First-principles data

r2SCAN+rVV10 run on one Cr adatom on freestanding monolayer h-BN with a ring vacancy of six atoms whose 6 edge atoms each bear one H, where it lands (remark: this method missed its lab check) finished: distance from the sheet's mid-plane = 2.22 Å
r2SCAN+rVV10 run on one tungsten atom on free-standing monolayer 1H-MoTe₂ with one molybdenum vacancy, where it lands (remark: this method missed its lab check) finished: distance from the sheet's mid-plane = 2.73 Å